Computed values

non-crystalline In2O3, O atom (bonded to 3 In; 3.27 Å from the defect) at interstitial H (charge -1; as a hydroxyl; nearest metals In at 2.6 Å, In at 2.7 Å, In at 2.8 Å, In at 3.5 Å and In at 3.6 Å)
functional: HSE06 on r2SCAN geometries
remark: such values missed their lab check; a learned potential made the glass; the structure isn't a minimum in HSE06; it may ionize in a larger cell; metals trap two of the electrons, and in HSE06 such forms are almost never as stable as charge +1; includes a lasting rearrangement of the glass
nuclear quadrupole coupling constant C_Q of ¹⁷O: 4.59 MHz

amorphous In-Ga-Zn oxide (In:Ga:Zn = 5:1:3), O atom (bonded to 2 In and 2 Zn; 2.97 Å from the defect) at an O vacancy (charge +2; the missing O was bonded to 1 In, 1 Ga and 1 Zn; nearest metals Ga at 1.8 Å, Zn at 2.1 Å, In at 2.4 Å, Zn at 3.3 Å and In at 3.4 Å)
functional: LAK on r2SCAN geometries
remark: such values missed their lab check; a learned potential made the glass
nuclear quadrupole coupling constant C_Q of ¹⁷O: 3.52 MHz

a-InGaO (In:Ga = 2:1), O atom (bonded to 1 In and 2 Ga; 3.85 Å from the defect) at an O vacancy holding one H (charge +1; as H on metal; the missing O was bonded to 1 In and 2 Ga; nearest metals Ga at 1.8 Å, Ga at 2.0 Å, In at 2.6 Å, In at 3.3 Å and In at 3.3 Å)
functional: HSE06 on r2SCAN geometries
remark: such values missed their lab check; a learned potential made the glass
nuclear quadrupole coupling constant C_Q of ¹⁷O: 5.94 MHz

a-InZnO (In:Zn = 1:5), O atom (bonded to 1 In and 3 Zn; 3.13 Å from the defect) at interstitial H (charge -1; as H on metal; nearest metals Zn at 1.7 Å, Zn at 1.7 Å, Zn at 1.7 Å, Zn at 3.3 Å and Zn at 3.4 Å)
functional: LAK on r2SCAN geometries
remark: such values missed their lab check; a learned potential made the glass; usually not the lowest form at this charge
nuclear quadrupole coupling constant C_Q of ¹⁷O: 1.61 MHz